{"formula": "Fe₄Rh₅Cu", "sg": "P4/mmm, #123", "xc": "r²SCAN", "ΔEf [eV/atom]": -0.21}
{"formula": "CsLiHgBr₄", "sg": "P2₁/m, #11", "xc": "r²SCAN + spin-orbit coupling", "SOC-induced valence-band spin splitting [meV]": 0.00, "spin-splitting coefficient αVB [eV Å]": 0.00, "spin splitting ΔCB [meV]": 0.00, "linear spin-splitting coefficient of the conduction band [eV Å]": 0.00}